Simulation summary

GAM run on Cs2UO4 (I4/mmm) finished: total (electronic + ionic) dielectric constant = 19.8
PBEsol run on BaBi2O4 (Cmcm) finished: calculated direct gap Eg,dir = 1.380 eV